crystal	symmetry	method	cohesive energy from auxiliary-field quantum Monte Carlo [eV atom⁻¹]	correlation share of E_coh [%]	experimental value
Cu2Se2Sr	P-3m1	AFQMC on cohesion (with the RPA's size correction)	3.79	42	-
cubic antiperovskite Ca3NSb	-	AFQMC on cohesion (with the RPA's size correction)	3.821	43	-
AlB2BiO6	C2	AFQMC on cohesion (with the RPA's size correction)	5.94	31.8	-
AlGeO3	P-31m	AFQMC on cohesion (with the RPA's size correction)	5.689	35	-
Ba2Ca2OSb2	I4/mmm	AFQMC on cohesion (with the RPA's size correction)	4.09	38	-
Ag2CdBr4	Cmmm	AFQMC on cohesion (with the RPA's size correction)	2.52	39.7	-
CaAl2As2O7	R32	AFQMC on cohesion (with the RPA's size correction)	5.39	36.6	-
Ag3F3MoO3	R3	AFQMC on cohesion (with the RPA's size correction)	4.08	52.2	-
scheelite-type barium molybdate(VI)	-	AFQMC on cohesion (with the RPA's size correction)	5.91	49.1	-
scandium sesquioxide (Sc2O3)	P-3m1	AFQMC on cohesion (with the RPA's size correction)	6.97	31	Sc2O3 (Ia-3): cohesive energy 7.07 eV per atom (heats of formation)
α-GeTe	R3m	AFQMC on cohesion (with the RPA's size correction)	3.185	65	cohesive energy 589 kJ/mol, or 3.05 eV per atom (heats of formation)
strontium silicofluoride (SrSiF6)	R-3m	AFQMC on cohesion (with the RPA's size correction)	5.245	25	-